{"formula": "In2Au3Pd2", "sg": "C2/m", "xc": "PBEsol", "electronic density of states near the Fermi level (within about 0.2 eV) [states/eV per atom]": 0.289, "G_VRH [GPa]": 33.01, "Hill-averaged Young's modulus [GPa]": 92.12, "Poisson's ratio from the Hill-averaged bulk and shear moduli": 0.395, "polycrystalline P-wave velocity [km/s]": 3.653, "polycrystalline shear wave velocity [km/s]": 1.521}
{"formula": "Ag3Co6Ru", "sg": "P3m1", "case": "uniaxial [1-100] strain of +2.4%", "xc": "PBEsol", "atomic volume [Å³ per atom]": 13}